Calculated properties

| compound | space group | functional | result |
|---|---|---|---|
| MoHfSb | I4/mmm, #139 | DFT (r2SCAN) | lattice parameter along the a axis 4.370 Å; length of lattice vector c 13.26 Å |
| V$_{2}$BiYO$_{8}$ | I$\bar{4}$m2, #119 | hybrid DFT (HSE06) | lattice parameter along the a axis 7.221 Å; length of lattice vector c 6.335 Å; ρ 5.306 g/cm3; mean nearest-neighbour (NN) spacing 1.808 Å; separation of the closest pair of atoms 1.696 Å |
| Ta$_{2}$Hf$_{2}$SSe$_{7}$ | P3m1, #156 | r2SCAN+D3(BJ) | lattice parameter along the a axis 3.606 Å; length of lattice vector c 24.72 Å |
| LiBiZr2O6 | R3 | DFT (r2SCAN) | lattice parameter along the a axis 5.649 Å; length of lattice vector c 14.39 Å |